Calculated properties

crystal & case & method & remark & IR intensity per cell with the field normal to the surface [km/mol] \\
\hline
amorphous SiO2 with 4.1 OH per nm² & band of the antisymmetric N-C stretch of CH3 bonded to N (mixed with the rock of CH3 bonded to N; one mode per cell) at the reacting site after the step O-H* + SiMe3(NMe2) → O-SiMe2(NMe2)* + CH4, 1.5 nm² cell & r2SCAN+rVV10 & not checked against measurements; one small patch, and a learned potential made the glass; noisy force constants; the product may have lower forms & 8.3 \\
Si(111), with one CH3 on each top Si atom & band of the umbrella of CH3 bonded to Si (9 modes per cell), 1.2 nm² cell & PBEsol & not checked against measurements & 60 \\
β-Si₃N₄(0001) with NH₂ and NH coverages of 6.0 and 6.0 nm⁻² & band of the antisymmetric N-H stretch of weakly hydrogen-bonded NH2 bonded to Si (one mode per cell) at the reacting site after the step N-H* + SiMe2(NMe2)2 → N-SiMe2(NMe2)* + HNMe2, cell area 1.5 nm² & r2SCAN+rVV10 & not checked against measurements; the product may have lower forms & 9.9 \\